First-principles data

compound, symmetry, case, method, remark, result
alpha-cristobalite SiO2 (101) surface carrying 4.9 × 10¹⁴ single silanols/cm², -, "band of the Si-O stretch of OH bonded to Hf and Si (mixed with the motion of the slab's own bonds; one mode per cell) at the reacting site after the step Hf-O-H* + HfCl4 → Hf-O-HfCl3* + HCl (earlier: HfCl4 binds at O-H and loses Cl as HCl, then H2O replaces the grafted group's Cl with OH, releasing HCl (three times)), supercell cross-section 1.6 nm²", rev-vdW-DF2, "such values missed their lab check in r2SCAN+rVV10; the product may have lower forms; less sure, as it couples to atoms that were held", harmonic wavenumber 788 cm⁻¹
silicon (Si), -, "B_Si-Pt_Si pair, charge 0, Cs but nearly C3v symmetry, local vibrational mode: the 2nd highest of 2", HSE06 at r2SCAN's lattice, -, harmonic frequency calculated in the 64-atom host supercell with one k-point 569 cm⁻¹
gaseous GeHCl2⁺, -, "singlet, cation of: dichlorogermyl radical", ωB97X-D3(BJ), -, harmonic vibrational frequency of mode 1 of 6 (ascending order) 159 cm⁻¹; harmonic vibrational frequency of mode 2 of 6 (ascending order) 480 cm⁻¹; harmonic vibrational frequency of mode 3 of 6 (ascending order) 503 cm⁻¹; harmonic vibrational frequency of mode 4 of 6 (ascending order) 561 cm⁻¹; harmonic vibrational frequency of mode 5 of 6 (ascending order) 699 cm⁻¹; harmonic vibrational frequency of mode 6 of 6 (ascending order) 2276 cm⁻¹
germanium (Ge), -, "C_i, at the measured lattice, charge +1, C2v symmetry, local vibrational mode: the highest of 2, mainly a stretch of Ge-C", HSE06, -, harmonic frequency calculated in the 64-atom host supercell with one k-point 758 cm⁻¹
gallium nitride (GaN), -, "Be_Ga-O_N pair, charge 0, C3v symmetry, local vibrational mode: the highest of 4, 2-fold degenerate", HSE06 at r2SCAN's lattice, may lie within the host's longitudinal optical band, harmonic wavenumber 766 cm⁻¹
Si0.5Ge0.5(100)-(2×1):H (one H bonded to each dimer atom), -, "gain peak (mostly the Si-H stretch of SiH bonded to two Ge and Si) in the infrared difference spectrum (after less before, reacting groups only, field normal to the surface, 20 cm-1 line width) of the step Si-H* + Hf(NMe2)4 → Si-Hf(NMe2)3* + HNMe2, supercell cross-section 1.2 nm²", r2SCAN+rVV10, one random arrangement of the alloy; the product may have lower forms, harmonic wavenumber 2135 cm⁻¹
gaseous Mn(CO)⁺, -, "septet, cation of: carbonylmanganese", ωB97X-D3(BJ), -, harmonic vibrational frequency of mode 1 of 4 (ascending order) 147 cm⁻¹; harmonic vibrational frequency of mode 2 of 4 (ascending order) 152 cm⁻¹; harmonic vibrational frequency of mode 3 of 4 (ascending order) 201 cm⁻¹; harmonic vibrational frequency of mode 4 of 4 (ascending order) 2341 cm⁻¹
gaseous BHFCl⁻, -, "doublet, anion of: chlorofluoroborane", ωB97X-D3(BJ), the ion is at best metastable, harmonic vibrational frequency of mode 1 of 6 (ascending order) 317 cm⁻¹; harmonic vibrational frequency of mode 2 of 6 (ascending order) 551 cm⁻¹; harmonic vibrational frequency of mode 3 of 6 (ascending order) 814 cm⁻¹; harmonic vibrational frequency of mode 4 of 6 (ascending order) 989 cm⁻¹; harmonic vibrational frequency of mode 5 of 6 (ascending order) 1045 cm⁻¹; harmonic vibrational frequency of mode 6 of 6 (ascending order) 2433 cm⁻¹
(0001) surface of β-Si3N4 bearing 6.0 NH2 and 6.0 NH per square nanometer, -, "band of the Si-N stretch of NH bonded to Hf and Si (mixed with the motion of the slab's own bonds; one mode per cell) at the reacting site after the step N-H* + Hf(NMe2)4 → N-Hf(NMe2)3* + HNMe2, supercell cross-section 1.5 nm²", rev-vdW-DF2, such values missed their lab check in r2SCAN+rVV10; the product may have lower forms, harmonic wavenumber 865 cm⁻¹
gaseous PbH2, -, name: lead dihydride, ωB97X-D3(BJ), -, harmonic vibrational frequency of mode 1 of 3 (ascending order) 758 cm⁻¹; harmonic vibrational frequency of mode 2 of 3 (ascending order) 1672 cm⁻¹; harmonic vibrational frequency of mode 3 of 3 (ascending order) 1673 cm⁻¹
gaseous ZrBr3, -, name: zirconium tribromide, ωB97X-D3(BJ), -, harmonic vibrational frequency of mode 1 of 6 (ascending order) 46 cm⁻¹; harmonic vibrational frequency of mode 2 of 6 (ascending order) 56 cm⁻¹; harmonic vibrational frequency of mode 3 of 6 (ascending order) 57 cm⁻¹; harmonic vibrational frequency of mode 4 of 6 (ascending order) 230 cm⁻¹; harmonic vibrational frequency of mode 5 of 6 (ascending order) 334 cm⁻¹; harmonic vibrational frequency of mode 6 of 6 (ascending order) 334 cm⁻¹
monoclinic IGZO (InGaZnO4), P2/m, "Mg_Zn-Si_Ga pair, Ga and Zn ordered in rows, charge +1, C1 symmetry, local vibrational mode: the 2nd highest of 4", r2SCAN, "its lab check passed, but had no case like this", harmonic wavenumber 850 cm⁻¹; wavenumber ν̃ in the harmonic approximation (Si-30 replacing Si-28 on the defect's Si site) 838 cm⁻¹
baddeleyite (zirconium dioxide), -, "C_O-Mg_Zr pair, charge +4, at a 3-fold site of O, C1 symmetry, local vibrational mode: the highest of 3", PBEsol at r2SCAN's lattice, "its lab check passed, but had no case like this", harmonic wavenumber 1591 cm⁻¹
"hydroxylated monoclinic HfO2(-111), with 2.3 terminal OH and 2.3 bridging OH per nm²", -, "band of the O-H stretch of hydrogen-bonded OH bonded to two Hf (2 modes per cell) at the reacting site before the step O-H* + WF6 → O-WF5* + HF, 1.3 nm² cell", r2SCAN+rVV10, such values missed their lab check in r2SCAN+rVV10, intensity-weighted average harmonic wavenumber 3110 cm⁻¹; harmonic vibrational frequency upon H-to-D isotopic substitution 2269 cm⁻¹
hydroxylated (0001) surface of α-Al2O3 at a bridging OH coverage of 15.3 nm⁻², -, "band of the bend of OH bonded to two Al and Hf (mixed with the symmetric Hf-O stretch of O bonded to two Al and Hf; the 2nd highest in wavenumber of 3 such; 2 modes per cell) at the reacting site after the step O-H* + O-HfCl3* → (O)2HfCl2* + HCl (earlier: HfCl4 binds at O-H and loses Cl as HCl), supercell cross-section 1.4 nm²", PBEsol, such values missed their lab check in r2SCAN+rVV10; the product may have lower forms, intensity-weighted average harmonic wavenumber 848 cm⁻¹
gaseous MoH3, -, name: molybdenum trihydride, ωB97X-D3(BJ), -, harmonic vibrational frequency of mode 1 of 6 (ascending order) 420 cm⁻¹; harmonic vibrational frequency of mode 2 of 6 (ascending order) 612 cm⁻¹; harmonic vibrational frequency of mode 3 of 6 (ascending order) 613 cm⁻¹; harmonic vibrational frequency of mode 4 of 6 (ascending order) 1886 cm⁻¹; harmonic vibrational frequency of mode 5 of 6 (ascending order) 1886 cm⁻¹; harmonic vibrational frequency of mode 6 of 6 (ascending order) 1935 cm⁻¹
4H-SiC(0001) surface with each topmost Si atom terminated by one H, -, "band of the bend of SiH bonded to three C (8 modes per cell) at the reacting site before the step Si-H* + SiMe3(NMe2) → Si-SiMe3* + HNMe2, supercell cross-section 1.0 nm²", PBEsol, -, intensity-weighted average harmonic wavenumber 736 cm⁻¹
cubic diamond (carbon), -, "H_i, charge 0, D3d symmetry, local vibrational mode: the only one", r2SCAN, "rough, as the stretch pulls hard on its neighbours", harmonic wavenumber 2675 cm⁻¹; harmonic vibrational frequency of the deuterated defect (H → D) 1912 cm⁻¹
"hydroxylated MgO(111), with 13.1 bridging OH per nm²", -, "band of the symmetric Si-C stretch of CH3 bonded to Si (one mode per cell) at the reacting site after the step O-H* + SiMe3(NMe2) → O-SiMe3* + HNMe2, 0.9 nm² cell", rev-vdW-DF2, such values missed their lab check in r2SCAN+rVV10; the product may have lower forms, harmonic wavenumber 595 cm⁻¹
gaseous PbF2⁻, -, "doublet, anion of: lead difluoride", ωB97X-D3(BJ), -, harmonic vibrational frequency of mode 1 of 3 (ascending order) 138 cm⁻¹; harmonic vibrational frequency of mode 2 of 3 (ascending order) 408 cm⁻¹; harmonic vibrational frequency of mode 3 of 3 (ascending order) 428 cm⁻¹
"NH2/H-terminated AlN(10-10) (one NH2 on each surface Al, one H on each surface N)", -, "band of the rock of CH3 bonded to C (mixed with the C-C stretch of CH3 bonded to C; N-C stretch of CH2 bonded to C and N; the 2nd highest in wavenumber of 3 such; 3 modes per cell) at the reacting site after the step N-H* + Hf(NEtMe)4 → N-Hf(NEtMe)3* + HNEtMe, supercell cross-section 0.9 nm²", PBEsol, the product may have lower forms, intensity-weighted average harmonic wavenumber 868 cm⁻¹
"GaAs(110), with one OH on each top Ga and one H on each top As", -, "band of the Ga-O stretch of OH bonded to Ga (mixed with the motion of the slab's own bonds; 6 modes per cell), 1.4 nm² cell", rev-vdW-DF2, -, intensity-weighted average harmonic wavenumber 598 cm⁻¹
gaseous SiO(OH)⁻, -, "singlet, anion of: hydroxooxosilicon", ωB97X-D3(BJ), -, harmonic vibrational frequency of mode 1 of 6 (ascending order) 325 cm⁻¹; harmonic vibrational frequency of mode 2 of 6 (ascending order) 515 cm⁻¹; harmonic vibrational frequency of mode 3 of 6 (ascending order) 703 cm⁻¹; harmonic vibrational frequency of mode 4 of 6 (ascending order) 868 cm⁻¹; harmonic vibrational frequency of mode 5 of 6 (ascending order) 1103 cm⁻¹; harmonic vibrational frequency of mode 6 of 6 (ascending order) 3795 cm⁻¹
gaseous S(OH)⁻, -, "singlet, anion of: hydroxosulfur", ωB97X-D3(BJ), -, harmonic vibrational frequency of mode 1 of 3 (ascending order) 679 cm⁻¹; harmonic vibrational frequency of mode 2 of 3 (ascending order) 1081 cm⁻¹; harmonic vibrational frequency of mode 3 of 3 (ascending order) 3894 cm⁻¹
pristine Ru(0001), -, "band of the C-H stretch of CH3 bonded to three Ru (one mode per cell) at the reacting site before the step Me* + H* → CH4 (earlier: CH4 dissociates at a bond to H), supercell cross-section 1.0 nm²", r2SCAN+rVV10, such values missed their lab check in r2SCAN+rVV10, harmonic wavenumber 2936 cm⁻¹; fundamental frequency in the Morse oscillator model 2787 cm⁻¹; harmonic vibrational frequency upon H-to-D isotopic substitution 2160 cm⁻¹
pristine Co(0001), -, "band of the twist of CH2 bonded to C and S (mixed with the rock of CH3 bonded to C; the higher in wavenumber of 2 such; one mode per cell) at the reacting site after the step EtSH → SEt* + H* (EtSH dissociates at a bond to H), supercell cross-section 0.8 nm²", r2SCAN+rVV10, such values missed their lab check in r2SCAN+rVV10; the product may have lower forms, harmonic wavenumber 1247 cm⁻¹; harmonic vibrational frequency upon H-to-D isotopic substitution 973 cm⁻¹
β-gallium(III) oxide, C2/m, "N_O-V_Ga pair, charge +4, at a 4-fold site of Ga and a 4-fold site of O, C1 but nearly Cs symmetry, local vibrational mode: the highest of 3, mainly a stretch of O-N", RPBE at r2SCAN's lattice, "its lab check passed, but had no case like this", harmonic wavenumber 1382 cm⁻¹
bixbyite In2O3, Ia-3, "interstitial H next to interstitial O, charge -1, C3 symmetry, local vibrational mode: the 2nd highest of 5, a bend or wag of H across its bond to O, 2-fold degenerate", r2SCAN, -, harmonic wavenumber 883 cm⁻¹; ω_harm (reduced displacement set for functional comparison) 890 cm⁻¹; harmonic vibrational frequency with ¹⁸O substituted for ¹⁶O at the defect O atom 882 cm⁻¹
"hydroxylated rutile SnO2(110), with 4.7 terminal OH and 4.7 bridging OH per nm²", -, "band of the bend of OH bonded to Sn (6 modes per cell), 1.3 nm² cell", rev-vdW-DF2, such values missed their lab check in r2SCAN+rVV10, intensity-weighted average harmonic wavenumber 922 cm⁻¹
cubic boron nitride (BN), F-43m, "H_i, charge +1, Cs symmetry, local vibrational mode: the highest of 2, mainly a stretch of N-H", RPBE at r2SCAN's lattice, "rough, as the stretch pulls hard on its neighbours", harmonic wavenumber 3381 cm⁻¹
"fluorinated wurtzite ZnO(10-10), with 11.9 F per nm²", -, "band of the Zn-F stretch of F bonded to two Zn (mixed with the antisymmetric Zn-F stretch of F bonded to two Zn; antisymmetric Zn-F stretch of F bonded to three Zn; one mode per cell), 1.3 nm² cell", r2SCAN+rVV10, such values missed their lab check in r2SCAN+rVV10, harmonic wavenumber 408 cm⁻¹